Calculated properties

Task: estimate the TM result for MoWIrCu intermetallic (F222, #22) (remark: doubtful: it includes the strain energy of another functional's geometry).
Answer: energy of mixing from W2IrCu and Mo2IrCu in the I4/mmm structure -4.790 meV/atom

Task: estimate the DFT (LDA) result for BaTiN2 (P4/nmm) (on the lattice of BaHfN2).
Answer: theoretical smallest direct gap 0.857 eV